DFT results

RPBE//rev-vdW-DF2 predicts that the reaction AlCpI* → Al(Cp)* + I* on Al/Ni-terminated NiAl(110) (remark: this method puts whole depositions too far uphill) has a reaction energy with each species adsorbed separately of -0.61 eV.
optB88-vdW//rev-vdW-DF2 gives the reaction chd* → cyclo[CH2CHCHCHCHCH]* + H* on Ru/Si-terminated CsCl-type RuSi(110) (chd: 1,3-cyclohexadiene) (remark: not checked against measurements) a reaction energy with each species adsorbed separately of 0.19 eV.
optB88-vdW//rev-vdW-DF2 predicts that the conversion of adsorbed Ir(CH2CHCH2)3 and adsorbed oxygen into adsorbed Ir(CH2CHCH2)2(CH2CCH2) and adsorbed OH on Ir(111) (remark: this method puts whole depositions too far uphill) has a reaction energy with each species adsorbed separately of -2.50 eV.
rev-vdW-DF2 predicts that the reaction C2H5* → CH3CH* + H* on Mo/Si-terminated tetragonal MoSi2(110) (remark: not checked against measurements) has a reaction energy with each species adsorbed separately of -0.09 eV.